When a neutral Ga-on-As antisite (site 6 of 7) in Ga4Al3As7 (R3m) (56-atom cell) is calculated with DFT-PBEsol, the calculated E_gap (HOMO-LUMO) is 0.000 eV.
We ran DFT-PBEsol on a nanosheet of Se8TiZr3 and found that its vacuum work function is 5.33 eV.
When P substituting for C (3-fold site) in TiAl3C3 (P63/mmc) (1 in 18) is calculated with DFT-PBE, the unit-cell edge length a is 3.338 angstrom, the lattice parameter c is 16.47 angstrom, the average bond length at the dopant site (3 nearest neighbors) is 2.355 angstrom and the volume change per atom is 2.564 %.
We ran r2SCAN+D3(BJ) on Mo3Te8V (Pm) and found that its unit-cell edge length a is 6.363 angstrom, its unit cell dimension b is 3.506 angstrom, its lattice parameter c is 13.42 angstrom, its theoretical density is 7.554 g cm⁻³, its average nearest-neighbor distance is 2.710 angstrom and its angle between the a and c axes of the conventional cell is 93.32 °.
We ran rev-vdW-DF2 on a nanosheet of germanium carbide (P6_3/mmc) (4L) and found that its average nearest-neighbor distance is 1.862 angstrom, its thickness d from the bottommost to the topmost atom is 10.85 angstrom and its mean interlayer distance is 3.609 angstrom.
When the (001) surface plane of manganese(II) selenide (Fm-3m) (d_slab = 7.7 Å) is calculated with DFT (LDA), the net magnetic moment μ is 2.12 Bohr magnetons per atom.
We ran DFT-PBEsol on the (001) surface of W2Re (Fmmm) (13.2 Å film) and found that its vacuum work function is 5.06 eV.
When Al3As2GaP2 (P1) is calculated with HSE06@PBE, the calculated widest gap in the density of states around EF is 2.103 eV and the calculated E_gap (HOMO-LUMO) is 2.103 eV.